At the HSE06 hybrid DFT level, NaCdP (space group P63/mmc) shows a calculated min. direct gap of 1.038 eV.
According to r2SCAN meta-GGA, S5 Sn3 Ta1 Te3 (space group Pm, monoclinic) has a DOS near E_F (about ±0.4 eV) of 0.222 states/eV per atom.
At the r2SCAN meta-GGA level, cesium tellurate (Cs₂TeO₄) (space group I4/mmm, tetragonal) shows an electron effective mass of 0.75 m_0.
According to HSE06+D3(BJ), Ag1 Br1 Cl1 (space group P2₁/m, monoclinic) (+2% uniaxial strain along [010]) has an atomic volume of 25.1 Å³ per atom.